DFT results

When substitutional Bi on the Ge site at the (111) intrinsic stacking fault in Ge (#227) (charge state +1) is calculated with r2SCAN (VASP), the net atomic charge of Bi from Bader analysis, site nearest the fault plane is 0.0 e, the d$_{min}$(Bi–Ge) at the site closest to the fault plane is 2.701 Å, the off-site shift Δr(Bi) at the site closest to the fault is 0.01 Å, the Bader charge on Bi in the bulk-like region far from the fault is 0.0 e, the shortest nearest-neighbour distance d(Bi–Ge) at a site remote from the fault is 2.695 Å and the off-center displacement of Bi far from the fault is 0.00 Å. We ran rev-vdW-DF2 on SiH-covered Ru/Si-terminated RuSi(110) in the CsCl structure (supercell area of 0.97 nm²) (remark: not checked against measurements) and found that its average formation energy per adsorbate with respect to SiH$_4$ and H$_2$ gases, 1.0 adsorbates/nm² is -0.48 eV, its average formation energy per adsorbate with respect to SiH$_4$ and H$_2$ gases, 4.1 adsorbates/nm² is -0.67 eV and its average formation energy per adsorbate with respect to SiH$_4$ and H$_2$ gases, 8.2 adsorbates/nm² is -0.67 eV.